Within HSEsol, Zr₂GeC in R3̄m is found to have a calculated energy gap of 0.00 eV.

In2Ga2P2SbAs in P2 was studied in LDA, where its formation energy equals -0.19 eV atom⁻¹.

Ti₂Pt₂GeC in R3m was studied in r2SCAN (remark: doubtful), where its orientationally averaged electronic relative permittivity ε_r,∞ equals 19.14 and its mean long-wavelength refractive index equals 4.375.

mercurous fluoride (HgF) in I4/mmm (pressure: 4 GPa) was studied in HSE06+D3 (remark: doubtful: two programs disagree under rVV10), where its calculated energy gap equals 1.75 eV.

Within WC, Ti₃Ni₂Ga in P4/mmm is found to have a D(E) averaged from about 0.2 eV below to about 0.2 eV above E_F of 1.069 states/eV per atom.

La₆AsP₃Se₂ in C2 ((100)-plane biaxial strain: +2.4%) was studied in r2SCAN, where its D(E) averaged from about 0.4 eV below to about 0.4 eV above E_F equals 0.348 states/eV per atom, its energy relative to the unstrained structure equals 12.02 meV/atom and its mean in-plane stress σ_∥ (positive = tensile) equals 2.765 GPa.

Pd₂Au₈InSn in P1̄ was studied in SevenNet-l3i5 (machine-learned potential), where its aggregate shear-wave velocity V_S equals 0.870 km/s and its elastic-constant Debye temperature T_D equals 112.0 K.

Within AM05, AgSnGaF6 in P312 (at 15 GPa) is found to have a calculated E_g^dir of 2.155 eV.